HISS predicts that a P substitutional next to a Sb substitutional (PGe–SbGe) in diamond-cubic Ge (space group Fd3̄m) (total magnetic moment 1 μB for q = +1 and 0 μB for q = 0) (remark: one charge is never the lowest (negative U); it has rearranged away from the named sites; the pair isn't bound at some charges; one vibration describes it poorly; from an extrapolated curve; such values missed their lab check) has a Huang–Rhys factor on the q = 0 potential energy surface, starting from the q = +1 structure of 25.

HISS gives a vacancy of Ga next to interstitial H in beta-Ga2O3 (space group C2/m) (on the Ga site with 4 O neighbours at a mean 1.84 Å, net spin 2 μB at charge +2 and 1 μB at charge +1) (remark: the same atoms are lower as another defect; one vibration describes it poorly; such values missed their lab check) a Huang–Rhys factor on the q = +2 potential energy surface, starting from the q = +1 structure of 65, an effective vibrational quantum ħΩ at charge +2 along the generalized coordinate Q between charge states +2 and +1 of 23 meV, a Huang–Rhys factor on the q = +1 potential energy surface, starting from the q = +2 structure of 82, an effective vibrational quantum ħΩ at charge +1 along the generalized coordinate Q between charge states +2 and +1 of 33 meV and an emission linewidth at 0 K for electron capture by the +2 charge state of 0.52 eV.

DD-r2SCAN gives a C atom occupying an O lattice site (CO) in ferroelectric orthorhombic HfO₂ (oxygen site having 3 hafnium neighbours, mean distance 2.10 Å, excess of spin-up over spin-down worth 0 μB at charge 0 and 1 μB at charge -1, charge -1 relaxed to a metastable form) (remark: a lower electronic state was found; one vibration describes it poorly; such values missed their lab check) a Huang–Rhys factor on the q = 0 potential energy surface, starting from the q = -1 structure of 25, an effective vibrational quantum ħΩ at charge 0 along the generalized coordinate Q between charge states 0 and -1 of 46 meV, a Huang–Rhys factor on the q = -1 potential energy surface, starting from the q = 0 structure of 93, an effective vibrational quantum ħΩ at charge -1 along the generalized coordinate Q between charge states 0 and -1 of 35 meV and a spectral width of the emission at T = 0 K (h⁺ capture, initial q = -1) of 0.39 eV.

DD-r2SCAN predicts that a Te atom occupying an O lattice site (TeO) in α-Al₂O₃ (space group R3̄c) (total magnetic moment 0 μB for q = 0 and 1 μB for q = -1) (remark: one charge is never the lowest (negative U); one vibration describes it poorly; such values missed their lab check) has a Huang–Rhys factor on the q = 0 potential energy surface, starting from the q = -1 structure of 92, an effective vibrational quantum ħΩ at charge 0 along the generalized coordinate Q between charge states 0 and -1 of 27 meV, an effective vibrational quantum ħΩ at charge -1 along the generalized coordinate Q between charge states 0 and -1 of 32 meV and a spectral width of the emission at T = 0 K (h⁺ capture, initial q = -1) of 0.68 eV.